DFT results

Hf3Nb4N7 (C2/m, #12); SOGGA; formation energy -1.59 eV/atom
CaTiBr6 (R-3, #148); HLE17; median energy of the optical transitions 3.615 eV
antifluorite Li2Se (Fm-3m); DFT-LDA; bulk modulus 38 GPa
HfMnPt2 (P4/mmm); PBEsol+SOC; density of states within about 0.2 eV of the Fermi level 0.544 states/eV per atom; largest spin moment on one atom 2.916 μB; largest orbital moment on one atom, in size 0.024 μB
PrVOSe2 (C2/m), -1% biaxial strain in the (001) plane; PBEsol+DMFT; largest lasting moment of a d shell in the paramagnet 2.130 μB; largest instantaneous moment of a d shell 2.513 μB
Nb3Mo3PbGe (R3), +3% uniaxial strain along [0001]; HSEsol+SOC; calculated band gap 0.00 eV
Cs4Ca2Cl4IBr3 (Amm2, #38), [010] axis strained uniaxially by +1%; r²SCAN; volume 38.9 Å³/atom
ScCuV2O7 (C2, #5); HSE; volume 13.0 Å³/atom